Computed values

Crystal & Symmetry & System & Functional & Density of states within about 0.4 eV of the Fermi level [states/eV per atom] \\
\hline
tetragonal InTiZr2 & P4/mmm, #123 & - & r²SCAN+SOC & 1.047 \\
trigonal Pt2Se3Te & P3m1, #156 & neutral Se antisite on the Pt site (site 3 of 4), periodic cell with 36 atoms & DFT (r2SCAN) & 0.268 \\